First-principles data

GeS2 (No. 14), cell parameters taken from SiS2 by HSE06+D3 → conduction-band effective mass 0.70 m_e
Ag2N2C2SO (No. 6) by TASK → conduction-band effective mass 0.71 m_e
PbZn7S7Se (P3m1) by DFT-r2SCAN → conduction-band effective mass 1.03 m_e
Mg2CuAlTe4 (No. 121) by DFT-r2SCAN → conduction-band effective mass 0.18 m_e